DFT results

[DFT-PBEsol] ZnNbVO6 in Cm, -1% uniaxial strain along [100]: directionally averaged hole effective mass (harmonic mean) = 1.471 mₑ, E_strained − E_unstrained = 0.535 meV atom⁻¹, applied uniaxial stress (σ > 0 for tension) = -1.286 GPa
[DFT-HSE06] Hg₃Ir₄Si in I4/mmm: cell volume per atom = 15.9 Å³ per atom
[DFT-r2SCAN] PtIrGe₂Si₂ in R3̄m, (0001) plane strained biaxially by -1.2%: (0001) out-of-plane strain = 1.424 %
[DFT-PBEsol] ScRbCs₂F₆ in Fm3̄m: enthalpy of formation = -3.32 eV per atom
[LAK] Ca6SnSiO2 in P4/mmm, P4/mmm order with 33% unlike pairs (remark: doubtful: it includes the strain energy of another functional's geometry): total-energy difference E − E(ordered Fm3̄m) = -6.006 meV atom⁻¹
[rev-vdW-DF2] AlSeCl in Pmmn: energy at which optical absorption first reaches 10 per micrometre = 3.232 eV, R(589 nm) = 20.75 %, refractive index at 589 nm = 2.673, optical extinction coefficient at a wavelength of 589 nm = 0.036, refractive index at 193 nm = 2.349, optical extinction coefficient at a wavelength of 193 nm = 1.392
[DFT-r2SCAN] Zr₃HfSi₂Ge₂ in Pm, at the lattice parameters of HfTi₃Si₂Ge₂: average nearest-neighbour interatomic distance = 2.534 Å, ⟨d_NN⟩ (Zr site, 7-fold coordination) = 2.686 Å
[DFT-PBEsol] HfLi₂BaSe₄ in I4̄2m (remark: without LO-TO splitting): ω_max(Γ) = 306 1/cm